DFT results

1. isolated Lu⁰–Re⁰ atom pair, lowest electronic state found: scalar-relativistic r2SCAN HOMO energy at 0.4 Å -3.45 eV, HOMO energy at 0.45 Å -3.33 eV, HOMO energy at 0.5 Å -2.16 eV, HOMO energy at 0.6 Å -4.63 eV, HOMO energy at 0.7 Å -5.00 eV, HOMO energy at 0.8 Å -6.10 eV